TbYPt6 (Fm-3m) by r2SCAN+rVV10 => density 17.30 g/cm3, energy above the convex hull of competing phases 0 meV/atom, N(E_F) 0.72 per eV per atom
KMo3Si6N12 (P-62m) by r2SCAN+rVV10 => density 4.07 g/cm3, energy above the convex hull of competing phases 24 meV/atom, cohesive energy of the solid 5.89 eV per atom, N(E_F) 0.16 per eV per atom
molybdenum beryllium silicide Mo2Be3Si (P4332) by DFT-r2SCAN => density 6.28 g/cm3, energy above the convex hull of competing phases 14 meV/atom, cohesive energy of the solid 4.93 eV per atom, N(E_F) 0.46 per eV per atom
NbFe6Ge6 (Immm) by DFT-r2SCAN => density 8.08 g/cm3, energy above the convex hull of competing phases 36 meV/atom, cohesive energy of the solid 4.53 eV per atom, N(E_F) 0.38 per eV per atom
Na2InGaSe4 (P2/m) by DFT-r2SCAN => density 4.67 g/cm3, energy above the convex hull of competing phases 35 meV/atom, cohesive energy of the solid 3.17 eV per atom
Hf5Ti17Sb2O48 (P1) by DFT-HSE06 => density 5.80 g/cm3, energy above the convex hull of competing phases 58 meV/atom
cesium tantalum tungsten sulfide CsTaW3S8 (P-6m2) by r2SCAN+rVV10 => density 5.81 g/cm3, cohesive energy of the solid 5.63 eV per atom
K3Si2C12 (P-3m1) by DFT-r2SCAN => density 2.09 g/cm3, energy above the convex hull of competing phases 76 meV/atom, cohesive energy of the solid 6.10 eV per atom, N(E_F) 0.26 per eV per atom
Cs4Co2Mo2N7 (P-1) by DFT-r2SCAN => density 4.97 g/cm3, energy above the convex hull of competing phases 90 meV/atom, cohesive energy of the solid 4.16 eV per atom
praseodymium protactinium oxide PrPaO4 (C2/m) by DFT-r2SCAN => density 8.68 g/cm3, energy above the convex hull of competing phases 20 meV/atom
cesium yttrium gallium telluride CsY2Ga2Te2 (P-3m1) by r2SCAN+rVV10 => density 5.51 g/cm3, cohesive energy of the solid 4.14 eV per atom, N(E_F) 0.314 per eV per atom
NiB36N36 (C2/m) by r2SCAN+rVV10 => density 2.40 g/cm3, energy above the convex hull of competing phases 37 meV/atom, cohesive energy of the solid 6.89 eV per atom
GdAg12Cd11Ga12AsTe35 (Cm) by r2SCAN+rVV10 => density 5.88 g/cm3, energy above the convex hull of competing phases 45 meV/atom, cohesive energy of the solid 2.92 eV per atom
barium oxide BaO3 (P-421m) by r2SCAN+rVV10 => density 5.39 g/cm3, energy above the convex hull of competing phases 114 meV/atom, cohesive energy of the solid 4.22 eV per atom
Lu2Se3 (P-1) by DFT-r2SCAN => density 7.20 g/cm3, energy above the convex hull of competing phases 36 meV/atom, cohesive energy of the solid 5.31 eV per atom
praseodymium palladium oxide Pr4PdO7 (C2/m) by r2SCAN+rVV10 => density 7.26 g/cm3, energy above the convex hull of competing phases 12 meV/atom
SnB2O4 (R-3) by DFT-r2SCAN => density 3.43 g/cm3, energy above the convex hull of competing phases 89 meV/atom, cohesive energy of the solid 6.01 eV per atom
PtCd4 intermetallic (Im-3m), spin-restricted by DFT-r2SCAN => density 8.87 g/cm3, cohesive energy of the solid 2.26 eV per atom, N(E_F) 0.228 per eV per atom
CsScO2 (Pbca) by DFT-r2SCAN => density 4.23 g/cm3, energy above the convex hull of competing phases -23 meV/atom, cohesive energy of the solid 5.52 eV per atom
Mg4Fe7V(SO4)8F8 (P-1) by r2SCAN+U => density 3.33 g/cm3, energy above the convex hull of competing phases 58 meV/atom
TeClF5 (P1) by r2SCAN+rVV10 => density 3.64 g/cm3, energy above the convex hull of competing phases 10 meV/atom, cohesive energy of the solid 3.12 eV per atom
lithium palladium hydride Li3Pd2H3 (Pmmm) by DFT-r2SCAN => density 4.71 g/cm3, cohesive energy of the solid 2.88 eV per atom, N(E_F) 0.164 per eV per atom
potassium hafnium oxide KHfO3 (Pm-3m) by DFT-r2SCAN => density 6.15 g/cm3, energy above the convex hull of competing phases 141 meV/atom, cohesive energy of the solid 5.84 eV per atom, N(E_F) 0.47 per eV per atom
hafnium tantalum lead boride Hf2TaPbB4 (Immm) by DFT-r2SCAN => density 12.16 g/cm3, cohesive energy of the solid 6.81 eV per atom, N(E_F) 0.171 per eV per atom